Simulation summary

DFT (PBE) predicts that ordered Al0.6In0.2Ga0.2P0.6As0.4 [Pm] (remark: doubtful: it includes the strain energy of another functional's geometry) has an alloy formation enthalpy from the R3m parent compounds In4GaP3As2 and Al4GaP3As2 of 8.460 meV per atom.